Computed values

We ran rev-vdW-DF2 on the reaction CH3C(CH)(CH3)NH2* → CH3C(CH)CH3* + NH2* on Cu(111) and found that its C-N bond length in the transition state (breaking bond) is 2.23 Å, its TS imaginary mode frequency with a frozen slab (absolute value) is 305 1/cm, its net Bader charge on the adsorbate in the activated complex is -0.59 e and its ZPE correction to E_a,fwd is -0.14 eV.
When the carbon-depositing step CNH* → NH* + C* on mixed aluminum/nickel-terminated NiAl(110) is calculated with rev-vdW-DF2, the C-N bond length in the transition state (breaking bond) is 1.88 Å, the TS imaginary mode frequency with a frozen slab (absolute value) is 398 1/cm, the net Bader charge on the adsorbate in the activated complex is -2.38 e and the ZPE correction to E_a,fwd is -0.05 eV.